Simulation summary

compound  space group  theory  electron effective mass m* [m0]
C14H16N8O4Pt  No. 2  r2SCAN+rVV10  7.00
CoSbTe  No. 198  r2SCAN  1.60
protoenstatite (magnesium metasilicate)  -  r2SCAN  0.45
TaSb3O8  P1  r2SCAN  1.10
Be3N2 (triberyllium dinitride)  No. 206  r2SCAN  0.38
MgHgO2  R-3m  r2SCAN  0.48
Tl2ReCl6  Fm-3m  r2SCAN+rVV10  1.60
K2Sr3Si3O10  No. 15  r2SCAN  0.45